crystal, symmetry, case, method, remark, result
Ta2O3BrCl3, No. 8, -, r²SCAN+D4, -, E_f -2.27 eV atom⁻¹
Cs2GeCl2F4, No. 139, -, r²SCAN+rVV10, -, E_f -2.61 eV atom⁻¹
La-Ni-Pt compound La3NiPt4, No. 174, -, GGA-PBEsol, -, ω_log 9.7 meV; electron–phonon coupling constant times mean square phonon energy 39 meV²
KVBr6 (potassium vanadium bromide), No. 82, -, HSE06 hybrid DFT, -, calculated energy gap 1.21 eV
CuScCl4, Cmcm, -, r²SCAN+D4, -, volume 22.3 Å3/atom
Sr4GeS5, No. 11, -, r²SCAN+rVV10, or more, effective electron mass mn* in the direction of largest mass 50 m0; highest hole effective mass in any crystal direction 50 m0
B2 NiGa, Pm-3m, -, "r²SCAN, from the optical spectrum", -, intraband plasma energy ħω_p 7.40 eV
Lu-Sc-Ru-Pt compound LuScRuPt, No. 216, pair: Pt Ru, a learned potential, -, "energy cost of the most favorable two-atom site exchange from a machine learning interatomic potential, in cells relaxed by that potential and not by DFT 0.03 eV; machine-learned potential energy difference, lowest competing ordering minus the given structure, in cells relaxed by that potential and not by DFT (smallest cells, or any size if clearly below that structure) -16 meV per atom"
cubic Laves phase HfZn2, -, -, r²SCAN+rVV10, -, net magnetic moment μ 0.34 μB/atom
SrSb2SeF, No. 12, -, r²SCAN+rVV10, -, E_f -1.79 eV atom⁻¹
AgHgAuS2 (silver mercury gold sulfide), No. 15, -, r²SCAN+rVV10, -, E_f -0.12 eV atom⁻¹
Na3Hg6Sn4F23 (sodium mercury tin fluoride), No. 1, -, r²SCAN with independent particles and HSE06's gap, -, ion-clamped dielectric constant within the independent-particle approximation (IPA) 3.03; spread in the absorption edge across light polarizations 0.02 eV; photovoltaic efficiency limit for an absorber thickness of 500 nm 0.8 %; abs. coeff. (589 nm) 0.00 per μm
ReGaGe, I4mm, -, r2SCAN meta-GGA, -, net magnetic moment μ 0.00 μB/atom
Cs2Te2S, Cc, -, r²SCAN+rVV10, -, theoretical density 4.56 g/cm^3; energy above the lowest-energy combination of other phases 21 meV per atom; atomization energy per atom 2.89 eV atom⁻¹
1T-HfSe2, -, temperature: 300, "Boltzmann equation in PET-MAD, on a structure that the potential relaxed and DFT didn't", -, "mean phonon thermal conductivity κph at 300 K from the Peierls-Boltzmann equation with a learned interatomic potential 6.11 W/(m K); maximum directional lattice thermal conductivity κ_lat at T = 300 K (BTE with MLIP force constants) 8.78 W/(m K); lowest directional lattice thermal conductivity at 300 K from the Boltzmann transport equation with a machine-learning interatomic potential 0.75 W/(m K); ratio of largest to smallest principal lattice thermal conductivity at 300 K from the phonon Boltzmann equation with a machine-learnt potential 11.66; average isotopically pure lattice thermal conductivity at 300 K (BTE, machine-learning potential) 6.16 W/(m K); mean ratio of phonon linewidth to phonon frequency at 300 K from the Boltzmann equation with MLIP force constants 3.3 %"
HfTi2C (hafnium titanium carbide), No. 65, -, GGA-PBEsol, -, theoretical density 7.83 g/cm^3; density of states at the Fermi level 0.82 per eV per atom